copper niobium oxide CuNbO3 [C2/m] by r2SCAN -> heat of formation -2.12 eV atom⁻¹